First-principles data

lithium iodide (LiI) [P63/mmc, hexagonal]; the RPA on two polymorphs (on r2SCAN's orbitals); ΔE_RPA (this structure minus the other) 20 meV per atom